- ReMoO₆ (No. 123): DFT (PBE) (remark: doubtful: it includes the strain energy of another functional's geometry) E_form -1.76 eV per atom
- Mg₂PCl (No. 187): PBE+D4 E_form -0.96 eV per atom
- VMoP2 (P-6m2): MACE-MPA-0 (machine-learned potential) E_form -0.49 eV per atom
- Ga₄P₂AsSb (No. 160): PBEsol+D3(BJ) E_form -0.21 eV per atom
- Mg₂SnSe₃ (No. 71): DFT (PBEsol) E_form -0.94 eV per atom
- TaMoTe₄ (No. 187): DFT (PBE) (remark: doubtful: it includes the strain energy of another functional's geometry) E_form -0.26 eV per atom
- Ba₃ZrSn₂O₉ (No. 164): DFT (r2SCAN) E_form -2.86 eV per atom
- InGa₂AlO₆ (No. 8): MACE-MPA-0 (machine-learned potential) E_form -2.20 eV per atom